First-principles data

Q: What does r2SCAN+rVV10 give for the reaction MoF6 → MoF5* + F* on (111)-oriented TiN terminated by a full monolayer of NH instead of the next plane of nitrogen (0.93 nm² of surface per supercell) (remark: not checked against measurements)?
A: The reaction energy from the separated reactants to the adsorbed products, with the surface annealed is -1.87 eV.

Q: What does rev-vdW-DF2//r2SCAN+rVV10 give for the reaction Ru(tmm)(CO)3 → Ru(tmm)(CO)3* (between the inhibitors; Ru(tmm)(CO)3 = tricarbonyl(trimethylenemethane)ruthenium) at a full inhibitor layer of pyridine (bound by pyridine → C5H4N* + ½ H2; 4.2 per nm²), less one molecule per cell, on clean Pt(111) (1.67 nm² of surface per supercell) (remark: not checked against measurements; the inhibitors move aside, over an unknown barrier)?
A: The energy change of reaction from isolated reactants to adsorbed products is -1.46 eV.

Task: estimate the rev-vdW-DF2//r2SCAN+rVV10 result for the reaction Hf(NMe2)4 → C8H23HfN4* + H* (by C-H scission; Hf(NMe2)4 = tetrakis(dimethylamido)hafnium) on bare Ru(10-10) (0.92 nm² cell) (remark: not checked against measurements; its electronic state is in doubt; r2SCAN+rVV10's magnetism here may be an artefact).
Answer: energy change of reaction from isolated reactants to adsorbed products -4.55 eV

Task: estimate the r2SCAN+rVV10 result for the reaction Hf(NEtMe)4 → C12H31HfN4* + H* (by C-H scission; Hf(NEtMe)4 = tetrakis(ethylmethylamido)hafnium) on pristine TiC(100) (1.21 nm² of surface per supercell) (remark: not checked against measurements).
Answer: energy change of reaction from isolated reactants to adsorbed products -2.11 eV

Q: What does HSE06-D3(BJ)//r2SCAN+rVV10 give for the reaction [C2H6N]* + MoCl5 → Cl* + [C2H6N]MoCl4 at a full inhibitor layer of (dimethylamino)trimethylsilane (bound by SiMe3(NMe2) + F* → C2H6N* + SiC3H9F; 2.5 per nm²) on F-terminated amorphous HfO2 (6.7 F nm⁻²) (1.19 nm² of surface per supercell) (remark: not checked against measurements; in the adsorbed product the ligand only bridges to the surface; one patch of a glass that a learned potential made; other bonds change too; the slab has a lower form)?
A: The energy change of reaction from isolated reactants to adsorbed products is -1.91 eV.

Task: estimate the r2SCAN+rVV10 result for the reaction [C3H7O]* + Hf(NMe2)4 → NMe2* + [C3H7O]Hf(NMe2)3 (Hf(NMe2)4 = tetrakis(dimethylamido)hafnium) at a full inhibitor layer of isopropanol (bound by iPrOH → C3H7O* + ½ H2; 3.4 per nm²), less one molecule per cell, on clean Cu(111) (1.48 nm² of surface per supercell) (remark: not checked against measurements).
Answer: energy change of reaction from isolated reactants to adsorbed products -0.99 eV and energy of the separated products relative to the separated reactants 0.14 eV

Q: What does optB88-vdW//r2SCAN+rVV10 give for the reaction O-H* + Ru(chd)(CO)3 → O-Ru(CO)3(chd·H)* (Ru(chd)(CO)3 = tricarbonyl(1,3-cyclohexadiene)ruthenium) on native oxide of tungsten, modeled as amorphous WO3 with 4.1 OH per nm² (1.46 nm² of surface per supercell) (remark: not checked against measurements; one patch of a glass that a learned potential made)?
A: The energy change of reaction from isolated reactants to adsorbed products is -1.00 eV.

Task: estimate the rev-vdW-DF2//r2SCAN+rVV10 result for the reaction O-H* + Ru(C6H6)(chd) → O-Ru(C6H6)(chd·H)* (Ru(C6H6)(chd) = (benzene)(1,3-cyclohexadiene)ruthenium) on a-Al2O3 slab with 7.2 surface OH per nm² (1.11 nm² of surface per supercell) (remark: not checked against measurements; one patch of a glass that a learned potential made; other bonds change too; the slab has a lower form).
Answer: reaction energy from the separated reactants to the adsorbed products, with the surface annealed -0.95 eV

Q: What does r2SCAN+rVV10 give for the reaction Mo(PhEt)(PhEt·H)* + H2 → Mo(PhEt·H)(H2)* + PhEt (with the co-reactant's H-H bond parted) on methylated amorphous SiO2 (a model of SiOCH), with 2.8 Si-CH3 and 1.4 OH per nm², carrying the product of O-H* + Mo(PhEt)2 → O-Mo(PhEt)(PhEt·H)* (1.45 nm² of surface per supercell) (remark: not checked against measurements; one patch of a glass that a learned potential made; the precursor's own reaction is doubtful; the slab may have a lower form)?
A: The energy change of reaction from isolated reactants to adsorbed products is 0.03 eV, the energy of the separated products relative to the separated reactants is 0.56 eV and the byproduct desorption energy, E_des is 0.53 eV.

Task: estimate the HSE06-D3(BJ)//r2SCAN+rVV10 result for the reaction O-H* + MoF6 → O-MoF5* + HF (with that O pulled off the surface in the product's settled form) on a-InGaZnO4 slab with 6.9 surface OH per nm² (1.16 nm² of surface per supercell) (remark: not checked against measurements; one patch of a glass that a learned potential made; the slab has a lower form).
Answer: reaction energy from the separated reactants to the separated products, with the surface annealed -1.24 eV

Task: estimate the rev-vdW-DF2//r2SCAN+rVV10 result for the reaction Ru(cymene)(C6H7)* + H2 → RuH(C6H7)(cymene·H)* on Cu2O(100) with 5.6 bridging OH per nm² (a model of copper's native oxide), carrying the product of Ru(cymene)(chd) → C16H21Ru* + H* (by C-H scission, and then H2O leaves to the gas, taking the surface's OH with it) (1.43 nm² cell) (remark: not checked against measurements; the precursor's own reaction is doubtful).
Answer: energy change of reaction from isolated reactants to adsorbed products 1.03 eV

Task: estimate the rev-vdW-DF2//r2SCAN+rVV10 result for the reaction Co(C5H5)(CO)* + H2 → CoH(C5H5)(CO)* + H* (with that H on an atom that held the fragment) on amorphous Si3N4 with 4.3 NH2 and 4.3 NH per nm², carrying the product of CoCp(CO)2 → Co(C5H5)(CO)* + CO (1.16 nm² of surface per supercell) (remark: not checked against measurements; its edge-sharing tetrahedra may be unusually reactive; one patch of a glass that a learned potential made; other bonds change too; the path runs on past a lower product; the precursor's own reaction is doubtful; the slab has a lower form).
Answer: energy change of reaction from isolated reactants to adsorbed products 0.12 eV

Q: What does optB88-vdW//r2SCAN+rVV10 give for the reaction Hf(NMe2)4 → Hf(NMe2)3* + NMe2* (Hf(NMe2)4 = tetrakis(dimethylamido)hafnium) at a full inhibitor layer of bis(dimethylamino)dimethylsilane (bound by SiMe2(NMe2)2 + H* → SiC4H12N* + C2H7N; 2.0 per nm²), less one molecule per cell, on Mo native oxide, modeled as a-MoO3 with 4.1 OH/nm² (1.46 nm² of surface per supercell) (remark: not checked against measurements; in the adsorbed product the ligand only bridges to the surface; one patch of a glass that a learned potential made)?
A: The energy change of reaction from isolated reactants to adsorbed products is -1.88 eV.

Q: What does HSE06-D3(BJ)//r2SCAN+rVV10 give for the reaction Cl* + Hf(MeCp)2Me(OMe) → Me* + Hf(MeCp)2Cl(OMe) (Hf(MeCp)2Me(OMe) = methoxo(methyl)bis(methylcyclopentadienyl)hafnium) on silicon (100) surface, 2×1 dimer reconstruction, with one chlorine atom on each dimer atom (1.18 nm² of surface per supercell) (remark: not checked against measurements)?
A: The energy change of reaction from isolated reactants to adsorbed products is -1.89 eV, the energy of the separated products relative to the separated reactants is -1.30 eV and the byproduct desorption energy, E_des is 0.59 eV.

Q: What does optB88-vdW//r2SCAN+rVV10 give for the reaction Hf(NMe2)4 → C8H23HfN4* + H* (by C-H scission, on the surface's metal atoms; Hf(NMe2)4 = tetrakis(dimethylamido)hafnium) at a full inhibitor layer of butanethiol (bound by BuSH → C4H9S* + ½ H2; 5.3 per nm²), less one molecule per cell, on (2×1) oxygen-covered W(110) surface (½ ML in threefold sites) (1.70 nm² of surface per supercell) (remark: not checked against measurements; a product has no bond to the surface, and might desorb; the reference layer relaxed to a lower form)?
A: The energy change of reaction from isolated reactants to adsorbed products is 0.14 eV.

Q: What does r2SCAN+rVV10 give for the reaction O-H* + HfCp(NMe2)3 → O-Hf(NMe2)3* + CpH (HfCp(NMe2)3 = (cyclopentadienyl)tris(dimethylamido)hafnium) on hydroxylated hexagonal La2O3(0001), with 10.0 OH per nm² (1.20 nm² cell) (remark: not checked against measurements; other bonds change too; the slab has a lower form; the surface has many forms, and lower ones may exist)?
A: The energy change of reaction from isolated reactants to adsorbed products is -1.19 eV, the energy of the separated products relative to the separated reactants is -0.76 eV and the byproduct desorption energy, E_des is 0.43 eV.